Calculated properties

- BaPbZr2O6 (space group I4mm), +1.6% biaxial (001) strain at constant perpendicular cell length: PBEsol ⟨dNN⟩ 2.198 Å, minimum first-shell distance around O 2.019 Å, first-shell O bond distance (max.) 2.190 Å